Crystal	Space group	Case	Functional	Density of states within about 0.4 eV of the Fermi level [states/eV per atom]
Ti3Pt	Pm-3n	Ge substituting for Ti, 1 in 24	r2SCAN meta-GGA	1.074